{"compound": "C3H6CdO6", "space_group": "C2/c", "method": "r2SCAN+rVV10", "formation energy [eV per atom]": -1.01}
{"compound": "Sr(ClO4)2·4H2O", "space_group": "P-1", "method": "r2SCAN+rVV10 shifted to the HSE06 gap", "refractive index at long wavelengths": 1.54, "electronic permittivity": 2.38, "refractive index at 589 nm": 1.55, "birefringence at long wavelengths": 0.015, "birefringence at 589 nm": 0.015, "Abbe number": 81}
{"compound": "CsAg2ReBr8", "space_group": "P-1", "method": "r2SCAN+rVV10", "nearest neighbours (Re–Br) [Å]": 2.49, "nearest neighbours (Ag–Br) [Å]": 2.64, "nearest neighbours (Cs–Br) [Å]": 3.56}
{"compound": "ordered AgGaSe1.5S0.5", "space_group": "C2, monoclinic", "method": "r2SCAN + SOC", "valence spin splitting [meV]": 21, "valence spin splitting coefficient α [eV Å]": 0.33, "conduction spin splitting [meV]": 1, "conduction spin splitting coefficient α [eV Å]": 0.10}
{"compound": "Sc5Te3", "space_group": "P63/mcm, hexagonal", "method": "r2SCAN", "electrons per atom (filled shells, Sc 3d)": 2.1, "band centre from the Fermi level (filled shells, Sc 3d) [eV]": -1.88, "electrons per atom (filled shells, Te 5s)": 1.6, "band centre from the Fermi level (filled shells, Te 5s) [eV]": -13.23, "electrons per atom (filled shells, Te 5p)": 4.5, "band centre from the Fermi level (filled shells, Te 5p) [eV]": -5.03}
{"compound": "Mg4RuIrSn2", "space_group": "P-6m2", "method": "r2SCAN", "absorption of a small sphere in water (400 to 700 nm) [μm²/μm³]": 21, "absorption of a small sphere in water (700 to 1350 nm) [μm²/μm³]": 7.3}
{"compound": "AgTaF6", "space_group": "P-31c, trigonal", "method": "r2SCAN", "mean Bader basin volume (Ag) [Å³]": 20.8, "mean Bader basin volume (Ta) [Å³]": 8.7, "mean Bader basin volume (F) [Å³]": 16.2}
{"compound": "Nb2IrSi2", "space_group": "P4/mbm, tetragonal", "method": "r2SCAN", "interband ε2 (0.5 eV)": 44, "interband ε2 (0.75 eV)": 37, "interband ε2 (1 eV)": 30, "interband ε2 (1.25 eV)": 14, "interband ε2 (1.5 eV)": 17, "interband ε2 (2 eV)": 21}
{"compound": "Mg2TiZn6", "space_group": "P6/mmm", "method": "r2SCAN", "nearest neighbours (Zn–Zn) [Å]": 2.48, "nearest neighbours (Ti–Zn) [Å]": 2.88, "nearest neighbours (Mg–Zn) [Å]": 2.91}
{"compound": "Li3CeU2S6", "space_group": "C2/m, monoclinic", "method": "r2SCAN", "nearest neighbours (Li–S) [Å]": 2.71, "nearest neighbours (U–S) [Å]": 2.80, "nearest neighbours (Ce–S) [Å]": 2.86}
{"compound": "CsAlP2Se3S4", "space_group": "C2", "method": "r2SCAN+rVV10", "electron density of states mass [m_e]": 1.6, "effective density of conduction states at 300 K [per cm³]": 5.1e+19, "distance to the next conduction band [eV]": 0.38, "hole mass [m_e]": 1.1, "hole density of states mass [m_e]": 2.1, "effective density of valence states at 300 K [per cm³]": 7.5e+19}
{"compound": "Ag4USe5", "space_group": "I4/m", "method": "r2SCAN", "theoretical band gap with spin-orbit coupling [eV]": 0.00}
{"compound": "MgTi2Ta", "space_group": "P4/mmm, tetragonal", "method": "r2SCAN", "volume [Å³ per atom]": 18.7}
{"compound": "LaIrCuZn", "space_group": "R3m", "method": "r2SCAN", "reflectance (450 nm) [%]": 55, "reflectance (550 nm) [%]": 56, "reflectance (633 nm) [%]": 60, "reflectance (650 nm) [%]": 59}
{"compound": "CsPbNiF6", "space_group": "P312, trigonal", "method": "r2SCAN+U", "distance to the next valence band of its spin [eV]": 1.22}
{"compound": "Ca3Ni4Ge2", "space_group": "C2/m", "method": "r2SCAN", "width of hyperbolic range [eV]": 0.18, "mean interband ε2 from 800 to 2500 nm": 27}